Calculated properties

compound  symmetry  functional  magnetization M [Bohr magnetons per atom]
La2GeP2O2  P-4m2  PBE  0.0